Computed values

We ran DFT-r2SCAN on Ag$_5$Pd (space group Immm, No. 71) and found that its average imaginary part of the interband relative permittivity (800–2500 nm) is 11.

When Ag15In4Al (space group P4/mmm) is calculated with DFT-r2SCAN, the average imaginary part of the interband relative permittivity (800–2500 nm) is 19.

We ran DFT-r2SCAN on ordered La$_2$AgGa$_{0.5}$Al$_{0.5}$ (space group R$\bar{3}$m, No. 166) and found that its average imaginary part of the interband relative permittivity (800–2500 nm) is 41.

When Al$_3$CuCa$_2$ (space group P6$_3$/mmc, No. 194) is calculated with DFT-r2SCAN, the average imaginary part of the interband relative permittivity (800–2500 nm) is 49.

When SnIr$_2$Mg (space group P4/mmm, No. 123) is calculated with DFT-r2SCAN, the average imaginary part of the interband relative permittivity (800–2500 nm) is 28.

We ran DFT-r2SCAN on Ru$_2$MoV$_3$ (space group P4/mmm, No. 123) and found that its average imaginary part of the interband relative permittivity (800–2500 nm) is 63.

We ran DFT-r2SCAN on NbTh$_2$B$_6$C$_3$ (space group P6/mmm, No. 191) and found that its average imaginary part of the interband relative permittivity (800–2500 nm) is 32.

When Nb2NiGa3 (space group P63/mmc) is calculated with DFT-r2SCAN, the average imaginary part of the interband relative permittivity (800–2500 nm) is 41.

We ran r2SCAN+rVV10 on AgCaSr$_2$N (space group P4/mmm, No. 123) and found that its average imaginary part of the interband relative permittivity (800–2500 nm) is 7.2.

We ran DFT-r2SCAN on Sn$_3$AuCa$_2$ (space group Fmmm, No. 69) and found that its average imaginary part of the interband relative permittivity (800–2500 nm) is 22.

We ran DFT-r2SCAN on AuCaGe (space group Imm2, No. 44) and found that its average imaginary part of the interband relative permittivity (800–2500 nm) is 15.

We ran DFT-r2SCAN on Zn$_4$Au$_2$Pd (space group Cmmm, No. 65) and found that its average imaginary part of the interband relative permittivity (800–2500 nm) is 43.

We ran DFT-r2SCAN on Zr2Ru3Al (space group P4/mmm) and found that its average imaginary part of the interband relative permittivity (800–2500 nm) is 14.

When Ga$_7$AuCa$_2$ (space group P$\bar{4}$m2, No. 115) is calculated with DFT-r2SCAN, the average imaginary part of the interband relative permittivity (800–2500 nm) is 27.

When Ga$_2$ZnY$_3$ (space group P$\bar{3}$m1, No. 164) is calculated with DFT-r2SCAN, the average imaginary part of the interband relative permittivity (800–2500 nm) is 19.

We ran DFT-r2SCAN on AlYGe (space group P$\bar{6}$m2, No. 187) and found that its average imaginary part of the interband relative permittivity (800–2500 nm) is 41.